Calculated properties

[rev-vdW-DF2] Ga in place of one Ti atom 5.1 Å below the Si/Ti-terminated TiSi(210) surface, axes b < c < a: vertical offset of Ga above the highest atoms of the clean substrate = -5.26 Å, Ga displacement from the ideal lattice site = 0.27 Å, nearest Ga–Si separation = 2.44 Å, partial charge on Ga from Bader analysis = 0.24 e, Δr_max (host atoms) = 0.14 Å